Sm3Mg2N5S2 in #129 by r²SCAN+rVV10 (remark: 4f moments left out) -> total magnetic moment per atom 0.00 Bohr magnetons per atom
ZrIr3B4 in #176 by r²SCAN -> total magnetic moment per atom 0.00 Bohr magnetons per atom
KHgBO3 in #11 by GGA-PBEsol -> total magnetic moment per atom 0.00 Bohr magnetons per atom
PtBiSb in #29 by r²SCAN+rVV10 -> total magnetic moment per atom 0.00 Bohr magnetons per atom
Ba3Os2O9 in #166 by GGA-PBE -> total magnetic moment per atom 0.00 Bohr magnetons per atom
K2Au in I4/mcm by GGA-PBE -> total magnetic moment per atom 0.00 Bohr magnetons per atom
GdAlWO6 in #163 by r²SCAN+U (remark: the magnetic order is undecided) -> total magnetic moment per atom 0.78 Bohr magnetons per atom
LiCrO2 in I41/amd by r²SCAN -> total magnetic moment per atom 0.00 Bohr magnetons per atom
Li2Dy3Mg4Ge5 in #166 by r²SCAN (remark: 4f moments left out) -> total magnetic moment per atom 0.00 Bohr magnetons per atom
LiFePd2 in #225 by GGA-PBE -> total magnetic moment per atom 0.94 Bohr magnetons per atom
Cs2TlF5 in Immm by r²SCAN -> total magnetic moment per atom 0.00 Bohr magnetons per atom
Na2Ti2As2O in #139 by r²SCAN -> total magnetic moment per atom 0.00 Bohr magnetons per atom
Na2PdH2 in #139 by r²SCAN -> total magnetic moment per atom 0.00 Bohr magnetons per atom
CsCuTe in #63 by HSEsol -> total magnetic moment per atom 0.00 Bohr magnetons per atom
Cs2CdS2 in #72 by r²SCAN -> total magnetic moment per atom 0.00 Bohr magnetons per atom
parkerite-type Ni3Bi2Se2 by GGA-PBE -> total magnetic moment per atom 0.00 Bohr magnetons per atom